Crystal & Case & Theory & Remark & ΔE relative to the O-site average, q = +1 [eV] \\
\hline
H_i defect in amorphous In-Sn oxide, cation ratio In:Sn = 5:1 & mean over O sites bonded to 1 In + 2 Sn & r²SCAN & a learned potential made the glass; not checked against measurements & 0.17 \\
H_i in a-In-Sn-Zn-O (In:Sn:Zn = 1:1:1) & mean over O sites bonded to 1 In + 2 Sn + 1 Zn & r²SCAN & a learned potential made the glass; not checked against measurements & 0.30 \\